Simulation summary

According to r2SCAN+rVV10, the tetragonal Zr2Ni2GaSb(1 1 0) surface (space group I-42d) (film 10.5 angstroms in thickness) has an E_vac − EF of 3.98 eV.

According to DFT (LDA), the hexagonal TiCrAlC(11-20) surface (space group P-6m2) (film 4.4 angstroms in thickness) has an electronic density of states near the Fermi level (within about 0.2 eV) of 0.610 states/eV per atom.

At the DFT-PBEsol level, Ni_Al^0 in tetragonal Rh2NiAl (space group P4/mmm) (32-atom cell, μi = μi(pure element)) shows an E_f of 2.90 eV.

According to DFT-r2SCAN, a (10-10) film of TaMoFe4 (about 8 Å thick, with Co for the outermost Fe) (remark: doubtful) has a net spin moment of 1.35 μB/atom.

According to r2SCAN+rVV10, CrMnSb2O8 (space group Cmmm) (remark: not the ground state; doubtful: it includes the strain energy of another functional's geometry) has a ΔEf of -1.92 eV/atom.

According to DFT-PBEsol, the rhombohedral Ba2Pd6CuP(11-20) surface (space group R-3m) (film 10.2 angstroms in thickness) has an electronic density of states near the Fermi level (within about 0.2 eV) of 0.460 states/eV per atom.

According to DFT-r2SCAN, V_Rh^0 (next to 2 Co and 10 Rh) in trigonal Rh7Co2 (space group P-31m) (27-atom supercell) (remark: not the ground state) has a mean outward displacement of first-shell atoms from the defect site of -0.021 angstrom and a largest host-atom relaxation distance of 0.045 angstrom.

At the DFT-PBEsol level, Zn substituting for Al (site 1 of 3) in WAl5 (space group P6322) (1 in 40) shows an electronic density of states near the Fermi level (within about 0.4 eV) of 0.186 states/eV per atom.

At the PET-OMat-S (machine-learned potential) level, rhombohedral Sr3Ca5Ni2S12 (space group R32) shows a bulk modulus K of 47 GPa.

At the DFT (LDA) level, a nanosheet of trigonal MnTe2 (manganese ditelluride) (space group P-3m1) (3-layer-thick film) shows an E_vac − EF of 4.92 eV.

According to DFT-PBEsol, a (010) thin film of Mg3In2Ga (~14 Å thick ({110} of the parent tetragonal lattice), outermost Ga replaced by Ge) has a nearest-neighbor distance averaged over all atoms of 2.943 angstrom, a separation of the outermost nuclei along the surface normal of 11.61 angstrom and a distance from a substituted site to the nearest host atom in the film of 2.847 angstrom.

According to HISS, V_Sc^0 (next to 1 Cu, 4 Ir, 3 Mg and 6 Sc) in rhombohedral MgSc4Ir2Cu (space group R-3m) (32-atom supercell) has an electronic density of states near the Fermi level (within about 0.4 eV) of 0.503 states/eV per atom.

According to DFT-r2SCAN, a (010) film of IrGa2O6 (about 10 Å thick (on the ordered crystal's own axes), with S for the outermost O) has an electronic density of states near the Fermi level (within about 0.2 eV) of 0.305 states/eV per atom, a spin polarisation in the vicinity of the Fermi level of -35.72 % and a maximum site-projected spin moment of 0.475 μB.

At the TASK level, the (010) surface of Sc2WBiO8 (space group Cmmm) (6.9 Å film) shows an electronic density of states near the Fermi level (within about 0.2 eV) of 0.135 states/eV per atom.

At the DFT-PBEsol level, V_Hf^0 (site 2 of 2) in monoclinic Hf2TiGeO8 (space group P2) (36-atom supercell) (remark: doubtful) shows a computed widest band gap in the vicinity of the Fermi level of 2.024 eV.

According to DFT-PBEsol, Ba2TeH2 (space group I4/mmm) has a ΔEf of -1.06 eV/atom.

At the OFR2 level, V_Y^0 (site 3 of 3) in monoclinic Y5HfN6 (space group C2/m) (36-atom cell, μi = μi(pure element)) (remark: doubtful: it includes the strain energy of another functional's geometry) shows an E_f of 5.41 eV.

At the DFT-r2SCAN level, P_N (next to 2 Ge and 2 Si) in orthorhombic SnGe2Si3N8 (space group Imm2) (sublattice concentration 1/16) shows a substitutional energy of 3.62 eV.

At the DFT (LDA) level, the orthorhombic HgZn2S3(1 0 0) surface (space group Imm2) (film 5.8 angstroms in thickness) (remark: doubtful: it includes the strain energy of another functional's geometry) shows a surface energy of 0.63 J/m2.

At the DFT-PBEsol level, V_Gd^0 in hexagonal gadolinium trihydride (space group P-3c1) (24-atom supercell) shows an electronic density of states near the Fermi level (within about 0.4 eV) of 0.094 states/eV per atom, a net μ_spin per cell of 34.18 μB and a maximum site-projected spin moment of 6.810 μB.

According to rVV10, Hf3Ta2S2Se8 (space group Cm) has an atomic volume of 23.9 Å^3/atom.

At the DFT (LDA) level, In_Cd (site 2 of 5) in monoclinic Cd5ZnS3Te3 (space group Cm) (sublattice concentration 1/15) (remark: doubtful) shows a substitutional energy of 0.66 eV.

At the rVV10 level, a nanosheet of monoclinic Ti2Pt3S5Se5 (space group Cm) (1 monolayer) shows an energy of cleavage of 0.41 J/m2.

According to DFT-HSE06, the rhombohedral MgHg2Zn2Te5(11-20) surface (space group R3m) (film 8.9 angstroms in thickness) has a nearest-neighbor distance averaged over all atoms of 2.684 angstrom, a separation of the film's two opposite outermost atomic planes of 7.575 angstrom and a shortest interatomic distance of 2.599 angstrom.